Calculated properties

## amorphous In-Zn oxide (In:Zn = 5:1), O atom (bonded to 3 In; 2.85 Å from the defect) at an O vacancy holding one H (charge +1; as H on metal; the missing O was bonded to 4 In; nearest metals In at 2.0 Å, In at 2.3 Å, In at 2.5 Å, In at 2.9 Å and Zn at 3.4 Å)
r2SCAN results
remark: such values missed their lab check; a learned potential made the glass
nuclear quadrupole coupling constant C_Q of ¹⁷O: 3.53 MHz
asymmetry parameter η of the electric field gradient tensor: 0.58

## amorphous indium gallium zinc oxide with an atomic ratio of In:Ga:Zn = 2:1:3, O atom (bonded to 2 In, 1 Ga and 1 Zn; 2.55 Å from the defect) at an O vacancy (charge 0; the missing O was bonded to 1 Ga and 3 Zn; nearest metals Ga at 1.6 Å, Zn at 1.7 Å, Zn at 1.9 Å, Zn at 2.4 Å and Zn at 3.4 Å)
r2SCAN results
remark: such values missed their lab check; a learned potential made the glass
nuclear quadrupole coupling constant C_Q of ¹⁷O: 3.32 MHz
asymmetry parameter η of the electric field gradient tensor: 0.64

## a-InZnO (In:Zn = 1:2), O atom (neighbours Zn at 1.90 Å (which has 4 O), Zn at 1.91 Å (4 O), Zn at 1.92 Å (4 O); 2.16 Å from the defect) at an O vacancy (charge 0; the missing O was bonded to 2 In and 2 Zn; nearest metals Zn at 2.1 Å, Zn at 2.2 Å, In at 2.3 Å, In at 2.6 Å and Zn at 3.3 Å)
LAK on r2SCAN geometries results
remark: such values missed their lab check; a learned potential made the glass
nuclear quadrupole coupling constant C_Q of ¹⁷O: 4.31 MHz
asymmetry parameter η of the electric field gradient tensor: 0.22

## a-InGaO (In:Ga = 3:1), O atom (bonded to 2 In and 1 Ga; 3.14 Å from the defect) at interstitial H (charge +1; as a hydroxyl; nearest metals In at 2.6 Å, Ga at 2.6 Å, Ga at 2.7 Å, In at 2.9 Å and In at 2.9 Å)
HSE06 on r2SCAN geometries results
remark: such values missed their lab check; a learned potential made the glass
nuclear quadrupole coupling constant C_Q of ¹⁷O: 5.90 MHz

## amorphous indium gallium zinc oxide with an atomic ratio of In:Ga:Zn = 3:2:1, O atom (bonded to 4 In at 2.20 to 2.23 Å), melt-quench model no. 8, without defects
r2SCAN results
remark: such values missed their lab check; a learned potential made the glass
nuclear quadrupole coupling constant C_Q of ¹⁷O: -1.95 MHz
asymmetry parameter η of the electric field gradient tensor: 0.54

## amorphous indium gallium zinc oxide with an atomic ratio of In:Ga:Zn = 1:4:1, O atom (bonded to 1 In and 2 Ga; 3.33 Å from the defect) at interstitial H (charge +1; as a hydroxyl; nearest metals Zn at 2.5 Å, Ga at 2.6 Å, In at 2.6 Å, Ga at 2.8 Å and Ga at 2.8 Å)
LAK on r2SCAN geometries results
remark: such values missed their lab check; a learned potential made the glass; includes a lasting rearrangement of the glass
nuclear quadrupole coupling constant C_Q of ¹⁷O: 4.32 MHz

## amorphous indium gallium zinc oxide with an atomic ratio of In:Ga:Zn = 3:1:1, O atom (bonded to 3 In and 1 Zn; 2.56 Å from the defect) at an O vacancy with one H 2.2 Å away (charge -1; as H on metal; the missing O was bonded to 4 In; the metals nearest to the vacant site are In at 1.8 Å, In at 2.0 Å, In at 2.4 Å, In at 2.6 Å and In at 3.7 Å)
r2SCAN results
remark: such values missed their lab check; a learned potential made the glass; it may ionize in a larger cell; metals trap two of the electrons, and in HSE06 such forms are almost never as stable as charge +1
nuclear quadrupole coupling constant C_Q of ¹⁷O: 2.45 MHz
asymmetry parameter η of the electric field gradient tensor: 0.56

## a-InGaO (In:Ga = 1:1), O atom (bonded to 4 In; 2.83 Å from the defect) at an O vacancy with one H 2.6 Å away (charge -1; as H on metal; the missing O was bonded to 2 In and 1 Ga; the metals nearest to the vacant site are Ga at 1.6 Å, In at 1.9 Å, In at 2.0 Å, Ga at 3.6 Å and In at 3.7 Å)
LAK on r2SCAN geometries results
remark: such values missed their lab check; a learned potential made the glass; metals trap two of the electrons, and in HSE06 such forms are almost never as stable as charge +1
nuclear quadrupole coupling constant C_Q of ¹⁷O: 2.58 MHz

## a-InZnO (In:Zn = 1:5), O atom (bonded to 1 In and 3 Zn at 1.88 to 2.30 Å), melt-quench model no. 3, without defects
r2SCAN results
remark: such values missed their lab check; a learned potential made the glass
nuclear quadrupole coupling constant C_Q of ¹⁷O: 2.93 MHz
asymmetry parameter η of the electric field gradient tensor: 0.78

## amorphous indium gallium zinc oxide with an atomic ratio of In:Ga:Zn = 2:1:2, O atom (bonded to 2 In and 1 Zn; 3.02 Å from the defect) at two interstitial H from a split H2 (charge 0; as one H on metal and a hydroxyl; the metals nearest to either H are Zn at 1.6 Å, In at 2.7 Å, In at 2.8 Å, Zn at 2.8 Å and In at 3.1 Å)
r2SCAN results
remark: such values missed their lab check; a learned potential made the glass; the sign means little, as η is near 1
nuclear quadrupole coupling constant C_Q of ¹⁷O: -2.99 MHz
asymmetry parameter η of the electric field gradient tensor: 0.91

## a-InGaO (In:Ga = 1:2), O atom (bonded to 2 In and 1 Ga at 1.84 to 2.13 Å) (the higher in coupling of 2 such), melt-quench model no. 8, without defects
HSE06 on r2SCAN geometries results
remark: such values missed their lab check; a learned potential made the glass
nuclear quadrupole coupling constant C_Q of ¹⁷O: 6.39 MHz

## a-InGaO (In:Ga = 2:1), O atom (bonded to 3 In; 3.96 Å from the defect) at an O vacancy (charge 0; the missing O was bonded to 1 In and 2 Ga; nearest metals Ga at 1.7 Å, Ga at 2.0 Å, In at 2.4 Å, In at 2.9 Å and Ga at 3.7 Å)
LAK on r2SCAN geometries results
remark: such values missed their lab check; a learned potential made the glass; it may ionize in a larger cell
nuclear quadrupole coupling constant C_Q of ¹⁷O: 3.61 MHz